Q: What does DFT-r2SCAN give for an YPdGa2Al4(100) slab [P4/mmm] (terminated by Ga2Al2 over YPdAl2)?
A: The WF is 4.73 eV.

Task: estimate the DFT-HSE06 result for the (201) surface of Sr6Sc2Al4O15 [C2] (ending in O (out of SrAlO) over SrO, SrAl (out of SrAlO) and O, from the bulk band edges).
Answer: electron affinity (EA) 1.29 eV